DFT results

Q: What does r2SCAN meta-GGA give for NbO₂F (No. 2)?
A: The electron density-of-states effective mass is 2.2 m_0, the CB effective density of states at 300 K is 8.4e+19 cm⁻³, the energy separation to the next conduction band is 0.15 eV, the m_h is 2.4 m_0, the m_dh* is 5.6 m_0 and the effective valence band density of states (300 K) is 3.3e+20 cm⁻³.

Q: What does r2SCAN+rVV10 give for Cs₂TiI₄Cl₂ (No. 12)?
A: The electron density-of-states effective mass is 5.6 m_0, the CB effective density of states at 300 K is 3.3e+20 cm⁻³, the energy separation to the next conduction band is 0.13 eV, the m_h is 1.5 m_0, the m_dh* is 4.3 m_0 and the effective valence band density of states (300 K) is 2.2e+20 cm⁻³.

Task: estimate the r2SCAN+U+rVV10 result for CsMnIn₂Cl₅ (No. 140).
Answer: electron density-of-states effective mass 0.79 m_0, CB effective density of states at 300 K 1.7e+19 cm⁻³, CB1–CB2 separation within the CBM spin channel 0.28 eV, m_h 0.90 m_0, m_dh* 3.0 m_0 and effective valence band density of states (300 K) 1.3e+20 cm⁻³

Q: What does r2SCAN+rVV10 give for C12H12Br2N4O3 (P21)?
A: The electron density-of-states effective mass is 15 m_0, the CB effective density of states at 300 K is 1.4e+21 cm⁻³, the energy separation to the next conduction band is 0.00 eV, the m_h is 18 m_0, the m_dh* is 12 m_0 and the effective valence band density of states (300 K) is 1.1e+21 cm⁻³.

Q: What does r2SCAN+rVV10 give for TlAuTc₂O₈ (No. 12)?
A: The electron density-of-states effective mass is 8.0 m_0, the CB effective density of states at 300 K is 5.6e+20 cm⁻³, the energy separation to the next conduction band is 0.27 eV, the m_h is 2.3 m_0, the m_dh* is 5.9 m_0 and the effective valence band density of states (300 K) is 3.6e+20 cm⁻³.

Task: estimate the r2SCAN+rVV10 result for Mg(OH)Cl (No. 186).
Answer: electron density-of-states effective mass 0.41 m_0, CB effective density of states at 300 K 6.6e+18 cm⁻³, energy separation to the next conduction band 1.81 eV, m_h 2.1 m_0, m_dh* 4.6 m_0 and effective valence band density of states (300 K) 2.4e+20 cm⁻³

Task: estimate the r2SCAN+rVV10 result for Cs3MgSn2Cl9 (P-3m1).
Answer: electron density-of-states effective mass 0.52 m_0, CB effective density of states at 300 K 9.3e+18 cm⁻³, energy separation to the next conduction band 0.35 eV, m_h 1.1 m_0, m_dh* 2.9 m_0 and effective valence band density of states (300 K) 1.3e+20 cm⁻³

Q: What does r2SCAN+rVV10 give for C3H8N2O6Zn (P212121)?
A: The electron density-of-states effective mass is 12 m_0, the CB effective density of states at 300 K is 1e+21 cm⁻³, the energy separation to the next conduction band is 0.00 eV, the m_h is 4.8 m_0, the m_dh* is 7.8 m_0 and the effective valence band density of states (300 K) is 5.5e+20 cm⁻³.